First-principles data

At the r²SCAN level, hcp Cu shows a N(E) within ~0.2 eV of E_F of 0.304 states/eV per atom and a Fermi-surface average of v_F of 10.19 10⁵ m/s.
According to PBE, orthorhombic TiVSi4(110) [F222] (4.1 Å thick) has a N(E) within ~0.2 eV of E_F of 0.763 states/eV per atom.
At the SCAN level, the (100) surface of HfTiN2 [P4/nmm] (9.4 Å film) shows a N(E) within ~0.2 eV of E_F of 0.356 states/eV per atom.
At the PBE level, monoclinic GaPb2Sn2(100) [P2/c] (6.1 Å thick) (remark: doubtful) shows a N(E) within ~0.2 eV of E_F of 0.327 states/eV per atom.
According to r²SCAN+rVV10, a two-dimensional structure of tetragonal LaI2 [I4/mmm] (3-layer-thick film) has a N(E) within ~0.2 eV of E_F of 0.361 states/eV per atom.
According to r²SCAN, orthorhombic RuNi2Al3(100) [Cmmm] (8.1 Å thick) has a N(E) within ~0.2 eV of E_F of 0.531 states/eV per atom.
According to r²SCAN, the (100) surface of HfTi2 [C2/m] (7.3 Å film) has a N(E) within ~0.2 eV of E_F of 1.677 states/eV per atom.
At the vdW-DF-cx level, the (010) surface of W3MoSi8 [Cmmm] (7.9 Å film) shows a N(E) within ~0.2 eV of E_F of 0.533 states/eV per atom.
According to PW91, the (11-20) surface of hcp Fe [P63/mmc] (4.9 Å film) (remark: doubtful) has a N(E) within ~0.2 eV of E_F of 2.164 states/eV per atom.
According to RPBE, Heusler MnNi2Sb(110) [Fm-3m] (6.3 Å thick) has a N(E) within ~0.2 eV of E_F of 0.810 states/eV per atom, a spin polarization near the Fermi level of -17.02 % and a maximum atom-resolved spin moment of 4.193 Bohr magnetons.
According to vdW-DF-cx, monoclinic Pd3Ni(001) [C2/c] (8.8 Å thick) has a N(E) within ~0.2 eV of E_F of 1.716 states/eV per atom, a spin polarization near the Fermi level of -61.26 % and a maximum atom-resolved spin moment of 0.944 Bohr magnetons.
According to PBEsol, orthorhombic Hf2Ta3C5 [Immm] has a N(E) within ~0.2 eV of E_F of 0.297 states/eV per atom.
At the WC level, beta-CoAl(110) (4.0 Å thick) shows a N(E) within ~0.2 eV of E_F of 1.380 states/eV per atom.
According to r²SCAN, the (110) surface of MnCo3 [Pmmm] (4.0 Å film) (remark: doubtful: the cells may differ in a second way, such as a distortion that only some of them made, so their differences needn't come from the stated change) has a N(E) within ~0.2 eV of E_F of 1.084 states/eV per atom, a spin polarization near the Fermi level of -63.58 % and a maximum atom-resolved spin moment of 3.959 Bohr magnetons.
At the LDA level, a two-dimensional structure of rhombohedral MnPSe3 [R-3] (layer number N = 1) (remark: not the ground state) shows a N(E) within ~0.2 eV of E_F of 0.398 states/eV per atom, a spin polarization near the Fermi level of 41.61 % and a maximum atom-resolved spin moment of 4.245 Bohr magnetons.
According to PBE, rhombohedral Mn2NiAuSb2 [R3m] has a N(E) within ~0.2 eV of E_F of 0.235 states/eV per atom, a spin polarization near the Fermi level of 47.02 % and a maximum atom-resolved spin moment of 4.278 Bohr magnetons.